When a Cu–N defect pair (Cuᵢ–N_O) in baddeleyite-type hafnium oxide (charge 0, on the O site with 4 Hf at 2.14 to 2.25 Å, atom: N with 1 Cu at 1.92 Å and 4 Hf at 2.16 to 2.27 Å, part of the defect) is calculated with HSE06 ΔSCF on r2SCAN geometries (remark: such values missed their lab check), the core-level N 1s binding-energy shift (relative to N on O's site at charge -1) is 0.86 eV. We ran PBEsol ΔSCF on r2SCAN+rVV10 geometries on an N atom (bonded to 2 C and Si, and to Al of the surface) of intact adsorbed SiH3(NiPr2) on bare AlN(10-10) (coverage 1.08 per nm²) (remark: not checked against measurements; at best metastable, as a reacted form is lower) and found that its core-level N 1s binding-energy shift (relative to N bonded to 2 C and Si in gaseous SiH3(NiPr2)) is 1.10 eV. We ran r2SCAN ΔSCF on r2SCAN+rVV10 geometries on an N atom (in C7H11NZr; bonded to 2 C and Zr, and to Zr of the surface) of the adsorbed product of the step O-H* + O-Zr(C5H5)(NMe2)2* → (O)2Zr(C5H5)(NMe2)* + HNMe2 (earlier: ZrCp(NMe2)3 binds at O-H and loses NMe2 as HNMe2) on hydroxylated monoclinic ZrO₂ (-111) facet with 4.5 μ-OH groups per nm² (adsorbate coverage of 0.75 per nm²) (remark: not checked against measurements; the product may have lower forms) and found that its core-level N 1s binding-energy shift (relative to N bonded to 2 C and Zr in gaseous ZrCp(NMe2)3, a mean over 3 such atoms) is -0.24 eV, its initial-state part of the N 1s shift (relative to N bonded to 2 C and Zr in gaseous ZrCp(NMe2)3, a mean over 3 such atoms) is 0.78 eV and its final-state (screening) part of the N 1s shift (relative to N bonded to 2 C and Zr in gaseous ZrCp(NMe2)3, a mean over 3 such atoms) is -1.02 eV. When an N atom (bonded to 4 Ga at 1.86 to 2.01 Å; 3.2 Å from the defect's centre; 4.2 Å into the GaN from the interface at the Ga face (0001) of GaN) at an N vacancy (charge +3; 4.2 Å into the GaN from the interface at the Ga face (0001) of GaN) in a stack of commensurately strained Al₀.₂₅Ga₀.₇₅N on (0001) GaN is calculated with r2SCAN ΔSCF on HSE06 geometries (remark: atoms' shifts narrowly missed their lab check; one small model of the interface; the alloy is an ordered stand-in), the core-level N 1s binding-energy shift (relative to the same atom without the defect) is 1.22 eV. We ran r2SCAN ΔSCF on HSE06 geometries on an N atom (bonded to 3 Si at 1.66 to 1.73 Å; 2.3 Å from the defect's centre; 3.9 Å into the amorphous Si3N4 from the interface at the N face (000-1) of GaN) at an N vacancy (charge -1; 4.0 Å into the amorphous Si3N4 from the interface at the N face (000-1) of GaN) in a stack of GaN with Si₃N₄ films on its polar faces (remark: atoms' shifts narrowly missed their lab check; one small model of the interface; a bond of the stack has broken; includes this model's interface dipole) and found that its core-level N 1s binding-energy shift (relative to the mean line inside the GaN without the defect) is -0.73 eV. When an N atom (in C6H17HfN2O; bonded to 2 C and Hf; accepting an H bond from O; one of 2 alike) of the adsorbed product of the step O-Hf(NEtMe)3* + H2O → O-Hf(NEtMe)2(OH)* + HNEtMe (earlier: Hf(NEtMe)4 binds at O-H and loses NEtMe as HNEtMe) on hydroxylated h-La₂O₃(0001) with 10.0 OH nm⁻² (adsorbate coverage of 0.83 per nm²) is calculated with PBEsol ΔSCF on r2SCAN+rVV10 geometries (remark: not checked against measurements; one of several forms of this termination; the surface is metastable, as it has a lower form; the product may have lower forms; a little less sure, as it converged slowly), the core-level N 1s binding-energy shift (relative to N bonded to 2 C and Hf in gaseous Hf(NEtMe)4) is -1.84 eV. When an N atom (bonded to 3 Ga at 1.84 to 1.85 Å; 0.0 Å from the defect's centre; 1.0 Å into the Al0.25Ga0.75N from the interface at the N face (000-1) of Al0.25Ga0.75N) at an N dangling bond (backed by three Ga) (charge -1; 1.0 Å into the Al0.25Ga0.75N from the interface at the N face (000-1) of Al0.25Ga0.75N) in a stack of Al₀.₂₅Ga₀.₇₅N with Si₃N₄ films on its polar faces is calculated with HSE06 ΔSCF (remark: atoms' shifts narrowly missed their lab check; one small model of the interface), the core-level N 1s binding-energy shift (relative to the same atom without the defect) is -2.44 eV. We ran RPBE ΔSCF on r2SCAN+rVV10 geometries on an N atom (bonded to 2 C and Si) of intact adsorbed (di-sec-butylamino)silane on bare Cu(111) slab (adsorbate coverage of 1.14 per nm²) (remark: not checked against measurements) and found that its core-level N 1s binding-energy shift (relative to N bonded to 2 C and Si in gaseous SiH3(NsBu2), after adding the adsorbate-free surface's work function) is -0.75 eV. We ran r2SCAN ΔSCF on r2SCAN+rVV10 geometries on an N atom (bonded to 2 H and N, and to Si of the surface; donating 2 H bonds to N) of intact adsorbed N2H4 on bare β-Si3N4(0001) (coverage 0.67 per nm²) (remark: not checked against measurements; the surface is metastable, as it has a lower form) and found that its core-level N 1s binding-energy shift (relative to N bonded to 2 H and N in gaseous N2H4) is 0.88 eV, its initial-state part of the N 1s shift (relative to N bonded to 2 H and N in gaseous N2H4) is 3.07 eV and its final-state (screening) part of the N 1s shift (relative to N bonded to 2 H and N in gaseous N2H4) is -2.19 eV. When an N atom (bonded to 2 C and W, and to Ru of the surface) of intact adsorbed W(NtBu)2(NMe2)2 on bare Ru(0001) slab (adsorbate coverage of 0.63 per nm²) is calculated with PBEsol ΔSCF on r2SCAN+rVV10 geometries (remark: not checked against measurements; partly dissociated, with a bond stretched by over 18%; at best metastable, as a reacted form is lower), the core-level N 1s binding-energy shift (relative to N bonded to 2 C and W in gaseous W(NtBu)2(NMe2)2, after adding the adsorbate-free surface's work function) is -0.08 eV. When a Li–B defect pair (Li_Ga–B_Ga) in wurtzite gallium nitride (charge -2, atom: N with 1 B at 1.55 Å, 2 Ga at 1.93 Å and 1 Li at 2.14 Å, 1.5 Å from the defect) is calculated with HSE06 ΔSCF on r2SCAN geometries (remark: such values missed their lab check), the core-level N 1s binding-energy shift (relative to the perfect crystal) is -1.54 eV. When an N atom (bonded to 2 C and Ti, and to Ti of the surface; one of 2 alike) of intact adsorbed Ti(NMe2)4 on clean C54-TiSi₂(001) (adsorbate coverage of 0.64 per nm²) is calculated with r2SCAN ΔSCF on r2SCAN+rVV10 geometries (remark: not checked against measurements; the thin slab distorts; the surface is metastable, as it has a lower form; partly dissociated, with a bond stretched by over 18%), the core-level N 1s binding-energy shift (relative to N bonded to 2 C and Ti in gaseous Ti(NMe2)4, after adding the adsorbate-free surface's work function) is -0.99 eV, the initial-state part of the N 1s shift (relative to N bonded to 2 C and Ti in gaseous Ti(NMe2)4, after adding the adsorbate-free surface's work function) is 1.05 eV and the final-state (screening) part of the N 1s shift (relative to N bonded to 2 C and Ti in gaseous Ti(NMe2)4, after adding the adsorbate-free surface's work function) is -2.04 eV.